* hexagonal Mg$_{14}$AgSb [P-6m2], neutral Mg vacancy (next to 2 Ag and 10 Mg), supercell size: 32 atoms: r2SCAN D(E) averaged from about 0.4 eV below to about 0.4 eV above E$_F$ 0.373 states/eV per atom
* HfMo2 [Fd-3m], Sc substituting for Hf, 25% Sc: SCAN D(E) averaged from about 0.4 eV below to about 0.4 eV above E$_F$ 0.661 states/eV per atom